Compound  Space group  Method  Result
calcium copper silver arsenide (Ca2Cu3AgAs4)  P-4m2, tetragonal  DFT (r2SCAN)  electrons per atom (filled shells, Cu 3d) 9.7; band centre from the Fermi level (filled shells, Cu 3d) -3.22 eV; electrons per atom (filled shells, Ag 4d) 9.8; band centre from the Fermi level (filled shells, Ag 4d) -5.12 eV; electrons per atom (filled shells, As 4s) 1.8; band centre from the Fermi level (filled shells, As 4s) -11.20 eV
CuNbO3  P21/c  DFT (r2SCAN)  electrons per atom (filled shells, Cu 3d) 9.7; band centre from the valence band top (filled shells, Cu 3d) -0.87 eV; electrons per atom (filled shells, Nb 4d) 2.6; band centre from the valence band top (filled shells, Nb 4d) -5.67 eV; electrons per atom (filled shells, O 2p) 4.9; band centre from the valence band top (filled shells, O 2p) -4.87 eV
AlZnIr2Fe2Hf2  P-4m2, tetragonal  DFT (r2SCAN)  electrons per atom (filled shells, Hf 5d) 3.2; band centre from the Fermi level (filled shells, Hf 5d) -2.98 eV; electrons per atom (filled shells, Fe 3d) 6.8; band centre from the Fermi level (filled shells, Fe 3d) -2.20 eV; electrons per atom (filled shells, Ir 5d) 8.1; band centre from the Fermi level (filled shells, Ir 5d) -3.22 eV
Ti3Pd4Zn2 intermetallic  C2/m, monoclinic  DFT (r2SCAN)  electrons per atom (filled shells, Ti 3d) 2.9; band centre from the Fermi level (filled shells, Ti 3d) -1.89 eV; electrons per atom (filled shells, Pd 4d) 9.3; band centre from the Fermi level (filled shells, Pd 4d) -3.76 eV; electrons per atom (filled shells, Zn 3d) 9.9; band centre from the Fermi level (filled shells, Zn 3d) -7.43 eV
Ir6InB5  C2/m  DFT (r2SCAN)  electrons per atom (filled shells, B 2p) 2.5; band centre from the Fermi level (filled shells, B 2p) -5.34 eV
TcCePH  P4/nmm, tetragonal  DFT (r2SCAN)  electrons per atom (filled shells, Ce 5d) 2.1; band centre from the Fermi level (filled shells, Ce 5d) -3.21 eV; electrons per atom (filled shells, Ce 4f) 1.2; band centre from the Fermi level (filled shells, Ce 4f) -0.55 eV; electrons per atom (filled shells, Tc 4d) 6.3; band centre from the Fermi level (filled shells, Tc 4d) -2.53 eV
ordered La4Ge2.5Si0.5  I-4, tetragonal  DFT (r2SCAN)  electrons per atom (filled shells, Ge 4p) 3.0; band centre from the Fermi level (filled shells, Ge 4p) -1.44 eV; electrons per atom (filled shells, Si 3p) 3.0; band centre from the Fermi level (filled shells, Si 3p) -1.45 eV
barium lanthanum sulfide (BaLa4S5)  C2/m, monoclinic  r2SCAN+rVV10  electrons per atom (filled shells, Ba 5p) 5.9; band centre from the Fermi level (filled shells, Ba 5p) -13.92 eV; electrons per atom (filled shells, La 5d) 2.1; electrons per atom (filled shells, La 4f) 0.2; band centre from the Fermi level (filled shells, La 4f) -2.61 eV; electrons per atom (filled shells, S 3p) 4.7
gadolinium tantalum oxide (GdTa3O9)  P-1, triclinic  DFT (r2SCAN)  electrons per atom (filled shells, O 2p) 4.9; band centre from the valence band top (filled shells, O 2p) -2.32 eV
TiCrFeGa intermetallic  F-43m, cubic  DFT (r2SCAN)  electrons per atom (filled shells, Ga 4s) 1.2; band centre from the valence band top (filled shells, Ga 4s) -7.68 eV; electrons per atom (filled shells, Ga 4p) 2.7; band centre from the valence band top (filled shells, Ga 4p) -3.42 eV
C6H7BrO3  P212121  r2SCAN+rVV10  electrons per atom (filled shells, Br 4p) 5.0; band centre from the valence band top (filled shells, Br 4p) -1.88 eV
AgCs2GeCl5  Cmc2_1, orthorhombic  r2SCAN+rVV10  electrons per atom (filled shells, Cs 5p) 6.0; band centre from the valence band top (filled shells, Cs 5p) -7.30 eV; electrons per atom (filled shells, Ag 4d) 9.9; band centre from the valence band top (filled shells, Ag 4d) -1.88 eV; electrons per atom (filled shells, Ge 4s) 1.9; band centre from the valence band top (filled shells, Ge 4s) -6.23 eV